DFT results

DFT-HSE06 predicts that Ta_Zr in Mo2TiZrC4 (#2) (on 1 of 4 sublattice sites) (remark: doubtful: the cell isn't fully relaxed) has a DOS within ~0.4 eV of E_F of 0.216 states/eV per atom. DFT-r2SCAN predicts that TaSiGe (#151) has a mass density of 10.25 g/cm3, an average nearest-neighbor distance of 2.612 Å, a lattice parameter a of 4.875 Å, a c-axis lattice parameter of 6.649 Å, an average distance between Si and its 14 nearest neighbours of 2.896 Å and an average distance between Ge and its 14 nearest neighbours of 2.897 Å. TM gives the (001) facet of In2Ag3Au4 (#12) (slab thickness = 8.4 Å) a WF of 4.37 eV. DFT-HSE06 gives Fe_Mn (site 1 of 2) in Mn3Cs2Se4 (#72) (on 1 of 12 sublattice sites) (remark: not the ground state) a substitution energy E_sub of 0.77 eV.